First-principles data

crystal  symmetry  system  functional  remark  result
clean Ge(100)-p(2×2) surface with asymmetric dimers  -  N atom (bonded to 3 H, and to Ge of the surface) of intact adsorbed NH3, coverage = 0.78/nm2  r2SCAN on r2SCAN+rVV10 geometries  -  Bader charge of N (ground state) -1.25 e; Bader charge of N (with the core hole, counting its charge) -1.31 e; adsorbate's gain of Bader electrons with the core hole (which overstates the charge transfer) 0.30
non-crystalline Al2O3 confined between the (001) faces of two TiN electrodes  -  N atom (bonded to 1 H at 1.04 Å and 3 Ti at 2.14 to 2.16 Å; bonded to the added H; 4.2 Å into the electrode from the electrode's other outer plane) at interstitial H (3.6 Å into the electrode from the electrode's outer plane) in a stack  r²SCAN  one small model of the interface; the stack has a lower, rebuilt form  Bader charge of N (ground state) -1.61 e
wurtzite AlN  P6_3mc  complex formed by a Ge-for-Al substitution and a B-for-Al substitution (Ge_Al–B_Al), charge +1, atom: N with 1 B at 1.78 Å, 1 Ge at 1.91 Å and 2 Al at 1.96 Å, 1.8 Å from the defect  r²SCAN  -  Bader charge of N (ground state) -2.04 e; change in the Bader charge of N (from the perfect crystal) 0.37 e
bare GaN (10-10) substrate  -  N atom (bonded to 2 C and Sn; one of 2 alike) of intact adsorbed Sn(NMe2)4, coverage = 1.01/nm2  r2SCAN on r2SCAN+rVV10 geometries  -  Bader charge of N (ground state) -1.30 e; Bader charge of N (with the core hole, counting its charge) -1.19 e; adsorbate's gain of Bader electrons with the core hole (which overstates the charge transfer) 0.24; range of the initial-state N 1s shifts over the like atoms (highest less lowest) 0.06 eV